Simulation summary

Calculations on a vacant Ga site in AsGa (charge -2, spin 1/2, about C3v symmetry, nucleus: Ga with 4 As at 2.45 to 2.48 Å, 2.45 Å from the atom with the most spin, mean of 3 alike) with HSE (remark: sensitive to the k-mesh; the isotropic part lacks core polarization) yield an A_iso(⁶⁹Ga) of -39.3 MHz and a ⁶⁹Ga anisotropic hyperfine parameter b (A∥ = a + 2b) of 4.65 MHz.
Calculations on the model's 16 As atoms bonded to two In, one Al and one Ga in the In0.5Ga0.5As in a stack of pseudomorphic In0.5Al0.5As on In0.5Ga0.5As(001) with PBEsol on HSE06 geometries (remark: atoms' shifts narrowly missed their lab check; one small model of the interface; the alloy is an ordered stand-in) yield a site-averaged As 3d XPS binding energy shift from the mean peak position inside the In0.5Ga0.5As (initial-state approximation) of -0.09 eV, a lowest initial-state shift ΔEB of the As 3d level relative to its mean in the interior of the In0.5Ga0.5As of -0.09 eV and a top of the range of initial-state As 3d core-level shifts referenced to the average line inside the In0.5Ga0.5As of -0.08 eV.